Calculated properties

With r²SCAN, we obtain for orthorhombic W4VB3 (Cmcm, No. 63) a shear modulus of 203 GPa and a Young's modulus of 507 GPa.
With r2SCAN+rVV10 with HSE06 band edges, we obtain for titanium trisulfide (001) covered by strontium titanate (110), fit 2 a valence offset (film less substrate) of -1.08 eV and a conduction offset (film less substrate) of 1.17 eV.
Calculations on orthorhombic Sc3P (Cmcm, No. 63) with GGA-PBEsol yield a net magnetic moment of 0.00 μB per atom.
Calculations on lutetium oxide (110) covered by barium telluride (100) with r2SCAN+rVV10 with HSE06 band edges yield a valence offset (film less substrate) of 2.23 eV and a conduction offset (film less substrate) of -1.45 eV.